Simulation summary

1. F-terminated Si(111) with one F per top-layer Si atom, etch step (*Si)3SiF + CF3(g) → (*Si)2SiF(CF3) + *Si• (CF3• breaking the Si-Si back bond), 1.15 nm^2 surface supercell: HSE06-D3(BJ)//r2SCAN+rVV10 with a ωB97M-V cluster correction (remark: not checked against measurements) adsorption energy of the unreacted molecule (negative = exothermic) -0.12 eV
2. otherwise H-covered Ge(110), reaction Si2H6(g) → SiH3* + SiH3* (dissociative adsorption) at two bonded surface atoms (bare Ge and bare Ge), 1.36 nm² cell: HSE06-D3(BJ)//r2SCAN+rVV10 (remark: not checked against measurements) precursor-state adsorption energy before reaction (negative = bound) -0.58 eV, reaction energy from separated reactants to product -2.22 eV
3. amorphous Si3N4 with 4.3 × 10¹⁴ F/cm² and 4.3 × 10¹⁴ NH/cm², etch step F2(g) → F (on a further H) + F (on a further N), with the surface's N-H parted, which frees HF (the first reaction of F2 near the Si-N back bond of (*N)3SiF), at a site with one N that starts bonded to Si at 1.74, Si at 1.77 and Si at 1.79 Å, 1.16 nm² cell: r2SCAN+rVV10 (remark: not checked against measurements; one patch of a glass that a learned potential made; one site of one small amorphous model; the surface is metastable, as it has a lower form) adsorption energy of the pre-reaction complex (negative if exothermic) -0.31 eV
4. α-quartz SiO2(0001) with 9.7 geminal OH groups per nm², etch step (*O)2Si(OH)2 + H2O(g) → (*O)Si(OH)3 + *OH (H2O breaking the Si-O back bond), 1.44 nm^2 surface supercell: rev-vdW-DF2//r2SCAN+rVV10 (remark: not checked against measurements) adsorption energy of the unreacted molecule (negative = exothermic) -0.50 eV, reaction energy relative to the separated reactants 0.36 eV, reaction energy from the separated reactants to the product, at the best site found 0.16 eV
5. Si0.5Ge0.5(100)(2×1) with two F per dimer (one on each atom), etch step (*Ge)(*GeF)(*Si)SiF + HF(g) → (*GeF)(*Si)SiF2 + *GeH (HF breaking the Si-Ge back bond), Si site with initial bond lengths Si–F 1.59 Å, Si–Si 2.35 Å, Si–Ge 2.39 and 2.47 Å, cleavage of the 2.39 Å bond, 1.22 nm² surface cell: HSE06-D3(BJ)//r2SCAN+rVV10 with a ωB97M-V cluster correction (remark: not checked against measurements; one random arrangement of the alloy) adsorption energy of the pre-reaction complex (negative if exothermic) -0.48 eV, product energy relative to the separated reactants -0.61 eV
6. hydroxylated α-Al2O3(1-102), with 4.1 terminal OH and 4.1 bridging OH per nm², reaction O-H* + SiMe3(NMe2) → O-SiMe3* + HNMe2 (first ligand exchange), periodic surface cell, 1.22 nm²: RPBE//r2SCAN+rVV10 (remark: not checked against measurements; other bonds change too) precursor-state adsorption energy before reaction (negative = bound) 0.14 eV, energy change on going from the separated reactants to the separated products -0.43 eV, energy of the adsorbed products relative to the separated reactants, before desorption -0.06 eV, energy cost of desorbing the gaseous product from the surface -0.38 eV